bare (111)-oriented copper surface, surface Cu atom (bonded to 9 Cu, and to Mo of the adsorbate; 0.1 Å below the adsorbate-free surface's top heavy atom; one of 2 alike) beside the adsorbed product of the step MoO2Cl* → MoO2* + Cl* (earlier: MoO2Cl2 dissociates at its bond to Cl), θ = 1.14 nm⁻² by PBEsol ΔSCF on r²SCAN+rVV10 geometries (remark: its lab check passed, but had no case like this; the product may have lower forms) -> Cu 2p3/2 XPS peak position on a Fermi-referenced binding-energy scale calibrated with one measured line 932.95 eV, binding energy offset of the copper 2p3/2 photoemission peak from the substrate's own peak 0.14 eV